## HfSiO4 (space group I4_1/amd, tetragonal), Nd substitutional on Hf
r2SCAN with HSE06 band edges results
remark: further charges may be stable
no-phonon line energy for electron trapping by the defect in charge state 0: 6.42 eV
Franck-Condon shift dFC for capture of an electron by a center of charge 0: 1.06 eV
mean phonon energy ħω for electron capture at q = 0: 74 meV
lower-bound estimate of the Huang–Rhys parameter S for electron trapping in charge state 0: 14.3
classical NMP barrier (e⁻ capture, initial charge state 0): 6.80 eV
photoluminescence peak energy for radiative recombination of a conduction-band electron with the defect in charge state 0: 5.36 eV